{"formula": "bare Ru(0001)", "case": "reaction Ru(PhEt)(Et-chd) → Ru(PhEt)* + Et-chd* (Ru(PhEt)(Et-chd) = (1-ethyl-1,4-cyclohexadiene)(ethylbenzene)ruthenium) at a full inhibitor layer of pyridine (bound by pyridine → pyridine*; 2.5 per nm²), less one molecule per cell,, 1.57 nm² cell", "xc": "rev-vdW-DF2//r2SCAN+rVV10", "remark": "not checked against measurements", "ΔE_rxn (separated reactants → adsorbed products) [eV]": -2.22}
{"formula": "4H-SiC", "case": "(V_C + P_Si) complex, 4H polytype, charge 0, spin 1/2, on the quasi-cubic site of C and the quasi-cubic site of Si, about Cs symmetry, nucleus: P with 3 C at 1.85 to 1.86 Å, part of the defect, 3.13 Å from the atom with the most spin", "xc": "HSE", "net spin within the atom's Voronoi cell [electrons]": 0.029, "s-orbital spin population in the atom's PAW sphere [electrons]": -0.001, "integrated p spin density inside the atomic PAW sphere [electrons]": -0.002, "integrated d spin density inside the atomic PAW sphere [electrons]": 0.006}
{"formula": "Σ43 (556)[1-10] symmetric tilt grain boundary in bcc W", "xc": "r²SCAN", "radius of the largest empty sphere, measured to the nearest atom center [Å]": 2.18}
{"formula": "gaseous CH2ClBr⁺", "case": "doublet, cation of: bromochloromethane", "xc": "ωB97X-D3(BJ)", "H–C–H interatomic angle [deg]": 117}
{"formula": "(211) twin boundary in θ-CuAl2", "xc": "RPBE", "remark": "not checked against measurements", "work of separation [J/m2]": 1.75}
{"formula": "amorphous HfO2 with 6.7×10¹⁴ OH/cm²", "case": "H2O adsorbed on a full inhibitor layer of butylamine (bound by BuNH2 + OH* → C4H10N* + H2O; 4.2 per nm²), 1.19 nm² supercell, gas pressure 10 Pa", "xc": "transition-state theory on rev-vdW-DF2//r2SCAN+rVV10", "remark": "r2SCAN+rVV10 missed its lab check on layers' densities and losses; one patch of a glass that a learned potential made", "log10 of the equilibrium fractional coverage by the intact molecule at 250 °C, ignoring reactions": -5.5}
{"formula": "gaseous Co(NH2)2", "case": "name: diamidocobalt", "xc": "ωB97M-V//ωB97X-D3(BJ)", "remark": "not checked against measurements; not a one-electron transition, so may not be a spectrum's first strong band", "electron affinity at the fixed neutral geometry [eV]": 0.85}
{"formula": "Gd-substituted wurtzite AlN (33.3% cation-site substitution)", "case": "(0001) film, 0% biaxial strain, one Al32Gd16N48 SQS", "xc": "r²SCAN", "remark": "not checked against measurements", "longitudinal sound velocity v_33^D [km s⁻¹]": 6.92}
{"formula": "wurtzite GaN with 16.7% Zn and 16.7% Si on the cation sublattice", "case": "cell relaxed to zero stress, single Ga32Zn8Si8N48 SQS, all units switched together via the layered hexagonal phase", "xc": "HSE06 on r2SCAN+rVV10 geometries", "remark": "not checked against measurements", "energy barrier to polarisation reversal, ΔE_b [meV per formula unit]": 484.3}
{"formula": "two-atom system of uncharged F and Lu in free space", "case": "spin-polarized (unrestricted), lowest state found", "xc": "scalar-relativistic Hartree-Fock", "remark": "unlike r2SCAN's", "net number of unpaired spins at a separation of 0.35 Å": 2, "net number of unpaired spins at a separation of 0.45 Å": 2, "net number of unpaired spins at a separation of 0.5 Å": 2, "net number of unpaired spins at a separation of 0.6 Å": 2, "net number of unpaired spins at a separation of 0.7 Å": 2}
{"formula": "anatase TiO2(101) covered with 10.3 F per nm²", "case": "reaction Ti(acac)2* + F* + Sn(acac)2(g) → Ti(acac)3* + SnF(acac)(g) at a top Ti atom (originally bonded to 4 O and 2 F), in-plane supercell area: 1.16 nm2", "xc": "r2SCAN+rVV10", "remark": "not checked against measurements; a state may be metastable; crowded by its periodic images", "energy change on ligand uptake [eV]": 0.56}
{"formula": "O-Mo(NtBu)2(NMe2)* on amorphous Al2O3 (7.2 OH nm⁻²) formed from (tBuN)2(NMe2)2Mo and O-H* by HNMe2 elimination", "case": "reaction Mo(NtBu)2(NMe2)* + H2 → MoH(NtBu)(NHtBu)(NMe2)*, 2.22 nm² supercell, gas pressure 10 Pa", "xc": "transition-state theory on ωB97M-V//r2SCAN+rVV10", "remark": "not checked against measurements; one patch of a glass that a learned potential made; the precursor's own reaction is doubtful; the slab has a lower form; with estimated vibrations", "common logarithm of the forward reaction rate coefficient (per second, from the adsorbed state) at 250 °C": -6.0}
{"formula": "α-quartz SiO2", "case": "Ir_i, μ_tot(q = -1) = 0 μB, μ_tot(q = -2) = 1 μB, q = -2 in a metastable atomic configuration", "xc": "HSE", "remark": "such values missed their lab check", "E_rel (q = -1, from the q = -2 geometry) [eV]": 1.63}
{"formula": "initially bare CoSi2(111), ending in a Si-Co-Si trilayer, after adsorbing 0.9 F per nm²", "case": "reaction 1/2 F2(g) → F(surface), in-plane supercell area: 1.10 nm2", "xc": "r2SCAN+rVV10", "remark": "not checked against measurements", "ΔE_r averaged over coverage from 0 to this value [eV]": -4.08}
{"formula": "bare monoclinic-phase ZrO2 (-111) substrate", "case": "surface Zr atom (bonded to 6 O, and to N of the adsorbate; 1.1 Å below the adsorbate-free surface's top heavy atom) beside intact adsorbed aniline, surface coverage 0.75 nm⁻²", "xc": "HSE06 ΔSCF on r2SCAN+rVV10 geometries", "remark": "its lab check passed, but had no case like this; less sure for a transition metal in a compound", "zirconium 3d5/2 core-electron binding energy shift (ΔCEBE) from the same level in the substrate [eV]": 0.10}
{"formula": "two-atom system of uncharged Li and Ir in free space", "case": "spin-polarized (unrestricted), lowest state found", "xc": "scalar-relativistic r2SCAN", "net number of unpaired spins at a separation of 1.5 Å": 2, "net number of unpaired spins at a separation of 1.6 Å": 2, "net number of unpaired spins at a separation of 1.8 Å": 2, "net number of unpaired spins at a separation of 2 Å": 2}
{"formula": "diamond cubic Si", "case": "O_Si, charge-neutral defect, O relaxed from the lattice site to an interstitial-like position next to a vacancy", "xc": "HSE06 (partly with r2SCAN force constants) + T-matrix and Boltzmann transport", "remark": "the same calculation in r2SCAN missed its lab check; rough, as it's largely extrapolated to long waves; from a small supercell, whose images affect the defect strongly", "lattice thermal conductivity κ_L (300 K, 1e21 defects/cm³) [W/mK]": 16.3}
{"formula": "clean TiN(100) slab", "case": "N atom (bonded to 2 C and Zr, and to Ti of the surface; N-C 1.46 Å, N-Zr 2.20 Å, N-surface Ti 2.27 Å) of intact adsorbed ZrCp(NMe2)3, surface coverage 0.86 nm⁻²", "xc": "PBEsol ΔSCF on r2SCAN+rVV10 geometries", "remark": "its lab check passed, but had no case like this", "E_B(N 1s) (E_F = 0, calibrated to one experimental line) [eV]": 399.36, "nitrogen 1s core-electron binding energy shift (ΔCEBE) from the same level in the substrate [eV]": 1.92}
{"formula": "amorphous In-Ga-Zn oxide (In:Ga:Zn = 2:2:1)", "case": "98 O atoms, defect-free, quenched sample 2", "xc": "r²SCAN", "remark": "not checked against measurements; a learned potential made the glass", "mean O 1s core-level binding-energy shift in the initial-state approximation for the 8 sites coordinated by 2 Ga and 1 Zn, referenced to the mean of all O sites [eV]": -0.03, "mean initial-state O 1s BE shift of the 6 atoms with 3 Ga nearest neighbors (vs. the overall O mean) [eV]": 0.41, "mean O 1s core-level binding-energy shift in the initial-state approximation for the 14 sites coordinated by 2 In and 1 Ga, referenced to the mean of all O sites [eV]": -0.10, "mean O 1s core-level binding-energy shift in the initial-state approximation for the 3 sites coordinated by 2 In and 2 Ga, referenced to the mean of all O sites [eV]": 0.20, "mean initial-state O 1s BE shift from the all-site mean for the 13 sites with 2 In, 1 Ga and 1 Zn nearest neighbours [eV]": 0.22, "mean O 1s core-level binding-energy shift in the initial-state approximation for the 4 sites coordinated by 2 In and 1 Zn, referenced to the mean of all O sites [eV]": -0.51}
{"formula": "cubic Mo", "sg": "No. 229", "case": "free-standing 2.9 nm thick (110) film, slab of 13 atomic layers, ordered H adlayer (7.1 atoms/nm²) on the top surface, 300 K, transport along [1-1-1]", "xc": "RPBE on rescaled r2SCAN geometries", "remark": "not checked against measurements", "width-normalized ballistic conductance at ΔE_F = -0.2 eV [G₀/nm]": 39.4, "width-normalized ballistic conductance at ΔE_F = -0.1 eV [G₀/nm]": 41.2, "width-normalized ballistic conductance at ΔE_F = +0.1 eV [G₀/nm]": 45.1, "width-normalized ballistic conductance at ΔE_F = +0.2 eV [G₀/nm]": 48.8}
{"formula": "reaction of H3PO4 with Si(OH)3–OSi(OH)3 (model compound for SiO2) that cleaves the Si–O linkage in aqueous solution", "case": "explicit solvation by 3 further H2O, 1 mol dm⁻³ etchant, by an associative mechanism", "xc": "PBE0-D3(BJ)/SMD//B3LYP-D4", "remark": "this method missed its lab check", "Gibbs energy change ΔG for forming the prereaction complex from the separated reactants at 25 °C [kJ/mol]": 1.3, "ΔG for forming the first intermediate, an adduct, from the separate reactants at 25 °C [kJ/mol]": 53.4, "relative Gibbs energy of the adduct INT2 (25 °C, separated reactants as zero) [kJ/mol]": 72.1, "G(product complex) − G(separated reactants) at 25 °C [kJ/mol]": 11.5}
{"formula": "amorphous In-Ga-Zn oxide (In:Ga:Zn = 10:1:1)", "case": "O atom (bonded to 4 In at 2.10 to 2.37 Å), defect-free, quenched sample 1", "xc": "r²SCAN", "remark": "such values missed their lab check; a learned potential made the glass", "¹⁷O quadrupolar coupling constant C_Q [MHz]": 1.34, "EFG tensor asymmetry": 0.79}
{"formula": "reaction Ni(CH3CH(CH2)CH3)(tmeda)Cl* → Ni(tmeda)Cl* + CH3CH(CH2)CH3* on Al/Ni-terminated NiAl(110)", "case": "tmeda: tetramethylethylenediamine", "xc": "r2SCAN+rVV10//rev-vdW-DF2", "remark": "the same calculation in rev-vdW-DF2 missed its lab check", "forward barrier E_a,fwd, referenced to the adsorbed reactant [eV]": 0.92}
{"formula": "Ta substituting for one Si atom at a depth of 4.4 Å in Si-terminated C54 TiSi2(111)", "case": "lattice parameters a < b < c", "xc": "BEEF-vdW on rescaled rev-vdW-DF2 geometries", "remark": "the same calculation in rev-vdW-DF2 missed its lab check on pure metals; the clean surface is partly reconstructed", "substitution energy of Ta for Si relative to bulk Ta and bulk Si [eV]": 1.55}